{"compound": "the gas-phase dissociation ZrCl4(NMe3)⁺ (in loosely held pieces) → ZrCl4 + NMe3⁺", "method": "ωB97M-V//ωB97X-D3(BJ)", "remark": "not checked against measurements", "ΔE of dissociation at 0 K [eV]": 0.30}
{"compound": "gas-phase dissociation TaMeCl4⁺ → TaMeCl3 + Cl⁺", "method": "ωB97M-V//ωB97X-D3(BJ)", "remark": "not checked against measurements", "ΔE of dissociation at 0 K [eV]": 7.62}
{"compound": "gas-phase OH elimination from GeCl2(OH)2⁻ yielding GeCl2(OH)⁻", "method": "ωB97M-V//ωB97X-D3(BJ)", "remark": "not checked against measurements", "ΔE of dissociation at 0 K [eV]": 2.01}
{"compound": "gas-phase dissociation n-C3F7⁻ → C2F5⁻ + CF2", "system": "parent molecule: heptafluoropropyl radical", "method": "ωB97M-V//ωB97X-D3(BJ)", "remark": "not checked against measurements", "ΔE of dissociation at 0 K [eV]": 2.32}
{"compound": "gas-phase dissociation ZnH(OSiMe3)⁺ → Zn(OSiMe3) + H⁺", "method": "ωB97M-V//ωB97X-D3(BJ)", "remark": "not checked against measurements", "ΔE of dissociation at 0 K [eV]": 8.12}
{"compound": "gas-phase dissociation [(InI3)2]⁻ → InI3⁻ + InI3", "method": "ωB97M-V//ωB97X-D3(BJ)", "remark": "not checked against measurements", "ΔE of dissociation at 0 K [eV]": 1.35}
{"compound": "the gas-phase dissociation InH2(SMe)⁺ → InH2⁺ + SMe", "method": "ωB97M-V//ωB97X-D3(BJ)", "remark": "not checked against measurements", "ΔE of dissociation at 0 K [eV]": 1.29}
{"compound": "the gas-phase dissociation HfClBr3⁺ → HfBr3⁺ + Cl", "method": "ωB97M-V//ωB97X-D3(BJ)", "remark": "not checked against measurements", "ΔE of dissociation at 0 K [eV]": 2.32}
{"compound": "the gas-phase dissociation RuH2Cl⁺ (rearranged) → RuHCl + H⁺", "method": "ωB97M-V//ωB97X-D3(BJ)", "remark": "not checked against measurements; a ground state's spin is unsure", "ΔE of dissociation at 0 K [eV]": 7.77}
{"compound": "the gas-phase dissociation W(CO)5(CNMe)⁺ → W(CO)5 + CNMe⁺", "system": "CNMe: methyl isocyanide", "method": "ωB97M-V//ωB97X-D3(BJ)", "remark": "not checked against measurements; far from the other functionals", "ΔE of dissociation at 0 K [eV]": 6.33}
{"compound": "the gas-phase dissociation MoO(acac)⁻ → Mo(acac) + O⁻", "system": "acac: acetylacetonato", "method": "ωB97M-V//ωB97X-D3(BJ)", "remark": "not checked against measurements; spin-contaminated; a ground state's spin is unsure", "ΔE of dissociation at 0 K [eV]": 6.64}
{"compound": "gas-phase dissociation TeH(tBu)⁻ (in loosely held pieces) → TeH⁻ + tBu", "method": "ωB97M-V//ωB97X-D3(BJ)", "remark": "not checked against measurements", "ΔE of dissociation at 0 K [eV]": 0.22}
{"compound": "gas-phase PF3 elimination from RhCl(PF3)2⁻ yielding RhCl(PF3)⁻", "method": "ωB97M-V//ωB97X-D3(BJ)", "remark": "not checked against measurements", "ΔE of dissociation at 0 K [eV]": 1.40}
{"compound": "dissociation of SiFCl3⁻ into SiCl3 and F⁻ in the gas phase", "method": "ωB97M-V//ωB97X-D3(BJ)", "remark": "not checked against measurements", "ΔE of dissociation at 0 K [eV]": 3.87}
{"compound": "gas-phase dissociation ZrCp2Cl⁺ → ZrCp2 + Cl⁺", "method": "ωB97M-V//ωB97X-D3(BJ)", "remark": "not checked against measurements", "ΔE of dissociation at 0 K [eV]": 12.15}
{"compound": "gas-phase dissociation MoCpCl(CO)2⁺ → MoCl(CO)2⁺ + Cp", "method": "ωB97M-V//ωB97X-D3(BJ)", "remark": "not checked against measurements; a ground state's spin is unsure", "ΔE of dissociation at 0 K [eV]": 4.75}
{"compound": "gas-phase OH elimination from ZnCl(OH)⁻ yielding ZnCl⁻", "method": "ωB97M-V//ωB97X-D3(BJ)", "remark": "not checked against measurements", "ΔE of dissociation at 0 K [eV]": 2.64}
{"compound": "gas-phase dissociation HfMe2⁺ → HfMe⁺ + CH3", "method": "ωB97M-V//ωB97X-D3(BJ)", "remark": "not checked against measurements; spin-contaminated", "ΔE of dissociation at 0 K [eV]": 2.95}
{"compound": "reaction Ru(CO)4(PH3)⁺(g) → Ru(CO)3(PH3)(g) + CO⁺(g)", "method": "ωB97M-V//ωB97X-D3(BJ)", "remark": "not checked against measurements", "ΔE of dissociation at 0 K [eV]": 8.64}
{"compound": "dissociation of gas-phase IrCl2Br⁺ into IrClBr⁺ and Cl", "method": "ωB97M-V//ωB97X-D3(BJ)", "remark": "not checked against measurements; a ground state's spin is unsure", "ΔE of dissociation at 0 K [eV]": 2.73}
{"compound": "the gas-phase dissociation SeEt2⁻ (in loosely held pieces) → SeEt + C2H5⁻", "method": "ωB97M-V//ωB97X-D3(BJ)", "remark": "not checked against measurements; the ion is at best metastable", "ΔE of dissociation at 0 K [eV]": 2.15}
{"compound": "the gas-phase dissociation SiH2Et2⁺ → SiH2Et⁺ + C2H5", "method": "ωB97M-V//ωB97X-D3(BJ)", "remark": "not checked against measurements", "ΔE of dissociation at 0 K [eV]": 1.34}
{"compound": "gas-phase reaction Si(CF3)4⁻ → Si(CF3)3 + CF3⁻", "method": "ωB97M-V//ωB97X-D3(BJ)", "remark": "not checked against measurements", "ΔE of dissociation at 0 K [eV]": 3.16}
{"compound": "dissociation of gas-phase VCl2⁺ into VCl⁺ and Cl", "method": "ωB97M-V//ωB97X-D3(BJ)", "remark": "not checked against measurements", "ΔE of dissociation at 0 K [eV]": 2.98}